First-principles data

Within r2SCAN+rVV10, the reaction Si-O + H2S → Si-SH + H-O of one molecule with one Si-O bond in amorphous La2Si2O7 network (at one 1.61 Å bond picked for a low transition state, with the attacked Si bonded to 4 O, and the leaving O to 1 Si and 2 La at angles of 99° and 109° to the bond, with the molecule beside it, before it reacts) (remark: a learned potential made the glass; other bonds change too) is found to have a Bader charge of the attacked Si of 3.20 e, a Bader charge of the leaving O of -1.52 e, a Bader charge of the molecule's S of 0.01 e and a Bader charge of the transferred H of -0.03 e.